Compound & Space group & System & Method & Lowest optical phonon frequency at Γ (imaginary shown as negative) [cm^-1] \\
\hline
tetragonal YTaO4 & P-4m2 & at 10 GPa & DFT-r2SCAN & -150.1 \\